DFT results

Compound	Case	Method	Remark	Mean energy of reaction for building up this coverage from zero [eV]
hydroxylated monoclinic ZrO2(001) surface bearing 7.5 bridging OH/nm², after 7.5 OH/nm² were substituted by Br	reaction OH(surface) + 1/2 Br2(g) → Br(surface) + 1/2 O2(g) + 1/2 H2(g), 1.07 nm² cell	RPBE//r²SCAN+rVV10	not checked against measurements	2.25